Calculated properties

Calculations on Ir6TiHfSc4 (C2/m) with AM05 (remark: doubtful: it includes the strain energy of another functional's geometry) yield a formation energy referenced to the Cmmm phases of Sc2HfIr3 and Sc2TiIr3 of 4.186 meV per atom.